Calculated properties

crystal, system, method, remark, result
adsorbate-free Co (0001) facet, "surface Co atom (bonded to H and 9 Co; level with the adsorbate-free surface's top heavy atom; one of 6 alike) beside reacted GeH4 (split into GeH (on Co) and 3 × H (on Co)), at a coverage of 1.19/nm²", RPBE ΔSCF on r2SCAN+rVV10 geometries, "its lab check passed, but had no case like this; other products may be lower; about the mean of a spin-split line", core-level Co 2p3/2 binding-energy shift (relative to the substrate's own line) -0.13 eV
clean CoSi₂(111) with the surface stacking sequence Si/Co/Si, "Co atom (bonded to 3 C and N, and to Si of the surface) of intact adsorbed Co(CO)3(NO), at a coverage of 0.91/nm²", r2SCAN ΔSCF on r2SCAN+rVV10 geometries, "not checked against measurements; at best metastable, as a reacted form is lower; less sure for a transition metal in a compound", "core-level Co 2p3/2 binding-energy shift (relative to Co bonded to N and 3 C in gaseous Co(CO)3(NO), after adding the adsorbate-free surface's work function) -2.63 eV; initial-state part of the Co 2p3/2 shift (relative to Co bonded to N and 3 C in gaseous Co(CO)3(NO), after adding the adsorbate-free surface's work function) 0.03 eV; final-state (screening) part of the Co 2p3/2 shift (relative to Co bonded to N and 3 C in gaseous Co(CO)3(NO), after adding the adsorbate-free surface's work function) -2.66 eV"